SevenNet-0 (machine-learned potential) gives NbCo3Al2 (P4/mmm) an isotropic shear modulus μ (Hill approximation) of 40.15 GPa, a Young's modulus (Voigt–Reuss–Hill average) of 112.8 GPa, an elastic stiffness c11 of 216.4 GPa, an elastic stiffness c12 of 171.2 GPa, an elastic stiffness c13 of 195.9 GPa and an elastic stiffness c33 of 250.9 GPa. PET-OMat-S (machine-learned potential) predicts that Y₂Se₃ (C2/m) has an isotropic shear modulus μ (Hill approximation) of 26.45 GPa, a Young's modulus (Voigt–Reuss–Hill average) of 65.09 GPa, a Poisson's ratio (Hill) of 0.231, a longitudinal acoustic velocity (polycrystalline average) of 3.997 km/s, a transverse acoustic velocity v_T in polycrystalline form of 2.365 km/s and a Debye temperature derived from elastic moduli of 253.5 K. PET-OMat-S (machine-learned potential) predicts that SrZn₃Al (I4mm) has an isotropic shear modulus μ (Hill approximation) of 16.38 GPa, a Young's modulus (Voigt–Reuss–Hill average) of 43.75 GPa, an elastic stiffness c11 of 75.17 GPa, an elastic stiffness c12 of 13.46 GPa, an elastic stiffness c13 of 41.89 GPa and an elastic stiffness c33 of 58.07 GPa. PET-OMat-S (machine-learned potential) gives SrLaAgSeTe₂ (Cmcm) an isotropic shear modulus μ (Hill approximation) of 19.11 GPa, a Young's modulus (Voigt–Reuss–Hill average) of 49.07 GPa, a Poisson's ratio (Hill) of 0.284, a longitudinal acoustic velocity (polycrystalline average) of 3.261 km/s, a transverse acoustic velocity v_T in polycrystalline form of 1.792 km/s and a Debye temperature derived from elastic moduli of 189.1 K. SevenNet-0 (machine-learned potential) predicts that Zr₂TiVN₄ (I4/mmm) (remark: not the ground state) has an isotropic shear modulus μ (Hill approximation) of 95.29 GPa, a Young's modulus (Voigt–Reuss–Hill average) of 257.6 GPa, an elastic stiffness c11 of 503.9 GPa, an elastic stiffness c12 of 182.8 GPa, an elastic stiffness c13 of 160.2 GPa and an elastic stiffness c33 of 593.1 GPa. PET-MAD-S 1.6 (machine-learned potential) gives Ca₅SeS₃Te (Cm) an isotropic shear modulus μ (Hill approximation) of 35.48 GPa, a Young's modulus (Voigt–Reuss–Hill average) of 86.69 GPa, a Poisson's ratio (Hill) of 0.222, a longitudinal acoustic velocity (polycrystalline average) of 5.514 km/s, a transverse acoustic velocity v_T in polycrystalline form of 3.297 km/s and a Debye temperature derived from elastic moduli of 368.6 K. PET-OMat-S (machine-learned potential) gives Mg₂Cd₂S₃Se (R3m) an isotropic shear modulus μ (Hill approximation) of 17.49 GPa, a Young's modulus (Voigt–Reuss–Hill average) of 47.09 GPa, an elastic stiffness c11 of 79.53 GPa, an elastic stiffness c12 of 39.34 GPa, an elastic stiffness c13 of 34.13 GPa and an elastic stiffness c33 of 84.80 GPa. PET-MAD-S 1.6 (machine-learned potential) predicts that Nb₂Ru (I4/mmm) has an isotropic shear modulus μ (Hill approximation) of 72.33 GPa, a Young's modulus (Voigt–Reuss–Hill average) of 191.1 GPa, an elastic stiffness c11 of 280.1 GPa, an elastic stiffness c12 of 149.0 GPa, an elastic stiffness c13 of 123.9 GPa and an elastic stiffness c33 of 254.8 GPa. PET-OMat-S (machine-learned potential) gives La2NiAg (R3m) an isotropic shear modulus μ (Hill approximation) of 10.57 GPa, a Young's modulus (Voigt–Reuss–Hill average) of 29.35 GPa, an elastic stiffness c11 of 50.74 GPa, an elastic stiffness c12 of 40.01 GPa, an elastic stiffness c13 of 38.24 GPa and an elastic stiffness c33 of 63.48 GPa. PET-OMAD-S (machine-learned potential) predicts that Ga₂Al₂As₂PSb (P2) has an isotropic shear modulus μ (Hill approximation) of 35.72 GPa, a Young's modulus (Voigt–Reuss–Hill average) of 90.27 GPa, a highest Gamma-point phonon wavenumber of the calculated cell of 383.3 cm^-1, an excess enthalpy over a mechanical mixture of Cmm2 Ga₂Al₂As₃Sb and Cmm2 Ga₂Al₂P₃Sb of 2.326 meV/atom, a Poisson's ratio (Hill) of 0.264 and a theoretical Vickers hardness (H_v, empirical model) of 5.394 GPa. MACE-MPA-0 (machine-learned potential) gives RbTlSiSe₃ (P1) an isotropic shear modulus μ (Hill approximation) of 3.24 GPa, a Young's modulus (Voigt–Reuss–Hill average) of 8.81 GPa, a highest Gamma-point phonon wavenumber of the calculated cell of 439.1 cm^-1, a Poisson's ratio (Hill) of 0.362, a longitudinal acoustic velocity (polycrystalline average) of 1.825 km/s and a transverse acoustic velocity v_T in polycrystalline form of 0.849 km/s. MACE-MPA-0 (machine-learned potential) predicts that TiZrGe2As2 (P4mm) has an isotropic shear modulus μ (Hill approximation) of 61.97 GPa, a Young's modulus (Voigt–Reuss–Hill average) of 158.6 GPa, an elastic stiffness c11 of 223.6 GPa, an elastic stiffness c12 of 73.64 GPa, an elastic stiffness c13 of 68.78 GPa and an elastic stiffness c33 of 210.8 GPa. PET-MAD-S 1.6 (machine-learned potential) predicts that RaPdBr₆ (R3̄m) has an isotropic shear modulus μ (Hill approximation) of 10.47 GPa, a Young's modulus (Voigt–Reuss–Hill average) of 26.77 GPa, an elastic stiffness c11 of 25.55 GPa, an elastic stiffness c12 of 11.31 GPa, an elastic stiffness c13 of 16.93 GPa and an elastic stiffness c33 of 56.16 GPa. PET-OMat-S (machine-learned potential) gives Mo₂AlRh (Cmmm) an isotropic shear modulus μ (Hill approximation) of 61.62 GPa, a Young's modulus (Voigt–Reuss–Hill average) of 168.7 GPa, a Poisson's ratio (Hill) of 0.368, a longitudinal acoustic velocity (polycrystalline average) of 5.764 km/s, a transverse acoustic velocity v_T in polycrystalline form of 2.630 km/s and a Debye temperature derived from elastic moduli of 357.9 K. MACE-MPA-0 (machine-learned potential) gives Cd4SSe2Te (Pmm2) an isotropic shear modulus μ (Hill approximation) of 13.48 GPa, a Young's modulus (Voigt–Reuss–Hill average) of 36.40 GPa, a Poisson's ratio (Hill) of 0.350, a longitudinal acoustic velocity (polycrystalline average) of 3.354 km/s, a transverse acoustic velocity v_T in polycrystalline form of 1.612 km/s and a Debye temperature derived from elastic moduli of 172.3 K. PBEsol predicts that La₂AlIn₃Te₆ (Cm) has an isotropic shear modulus μ (Hill approximation) of 13.01 GPa, a Young's modulus (Voigt–Reuss–Hill average) of 34.39 GPa, a highest Gamma-point phonon wavenumber of the calculated cell of 223.7 cm^-1, a Poisson's ratio (Hill) of 0.321, a longitudinal acoustic velocity (polycrystalline average) of 2.874 km/s and a transverse acoustic velocity v_T in polycrystalline form of 1.475 km/s. PBEsol gives Rb₂AsOF₅ (I4mm) an isotropic shear modulus μ (Hill approximation) of 7.77 GPa, a Young's modulus (Voigt–Reuss–Hill average) of 20.34 GPa, an elastic stiffness c11 of 29.14 GPa, an elastic stiffness c12 of 12.31 GPa and an elastic stiffness c13 of 12.71 GPa. PET-MAD-S 1.6 (machine-learned potential) gives Y₂InGaN₄ (Amm2) an isotropic shear modulus μ (Hill approximation) of 38.77 GPa, a Young's modulus (Voigt–Reuss–Hill average) of 105.5 GPa, a highest Gamma-point phonon wavenumber of the calculated cell of 606.9 cm^-1, a Poisson's ratio (Hill) of 0.361, a longitudinal acoustic velocity (polycrystalline average) of 5.690 km/s and a transverse acoustic velocity v_T in polycrystalline form of 2.652 km/s. PBEsol predicts that B1 NaH has an isotropic shear modulus μ (Hill approximation) of 20.41 GPa, a Young's modulus (Voigt–Reuss–Hill average) of 47.83 GPa, an elastic stiffness c11 of 47.97 GPa, an elastic stiffness c12 of 12.43 GPa and an elastic stiffness c44 of 22.39 GPa. PET-OMAD-S (machine-learned potential) gives SrTa₂O₆ (P3̄1m) an isotropic shear modulus μ (Hill approximation) of 42.72 GPa, a Young's modulus (Voigt–Reuss–Hill average) of 111.9 GPa, an elastic stiffness c11 of 233.7 GPa, an elastic stiffness c12 of 123.5 GPa, an elastic stiffness c13 of 53.43 GPa and an elastic stiffness c33 of 92.29 GPa. SevenNet-l3i5 (machine-learned potential) gives V₃ReW₂P₆ (P3̄1m) an isotropic shear modulus μ (Hill approximation) of 86.35 GPa, a Young's modulus (Voigt–Reuss–Hill average) of 224.2 GPa, a highest Gamma-point phonon wavenumber of the calculated cell of 410.4 cm^-1, an excess enthalpy over a mechanical mixture of P3̄m1 VWP₂ and P3̄m1 VReP₂ of 9.243 meV/atom, a Poisson's ratio (Hill) of 0.298 and a longitudinal acoustic velocity (polycrystalline average) of 5.767 km/s. PET-OMat-S (machine-learned potential) gives Li₂TlBiBr₆ (R3̄) an isotropic shear modulus μ (Hill approximation) of 6.15 GPa, a Young's modulus (Voigt–Reuss–Hill average) of 15.88 GPa, an elastic stiffness c11 of 26.02 GPa, an elastic stiffness c12 of 9.19 GPa, an elastic stiffness c13 of 7.00 GPa and an elastic stiffness c33 of 17.96 GPa. PET-MAD-S 1.6 (machine-learned potential) predicts that TaTi₂AlB (P4/mmm) has an isotropic shear modulus μ (Hill approximation) of 91.63 GPa, a Young's modulus (Voigt–Reuss–Hill average) of 231.0 GPa, an elastic stiffness c11 of 302.4 GPa, an elastic stiffness c12 of 78.46 GPa, an elastic stiffness c13 of 76.81 GPa and an elastic stiffness c33 of 384.1 GPa. r2SCAN predicts that Cd₂Sn₂S₃Se (R3m) has an isotropic shear modulus μ (Hill approximation) of 28.20 GPa, a Young's modulus (Voigt–Reuss–Hill average) of 74.12 GPa, an elastic stiffness c11 of 103.9 GPa, an elastic stiffness c12 of 49.26 GPa and an elastic stiffness c13 of 49.35 GPa.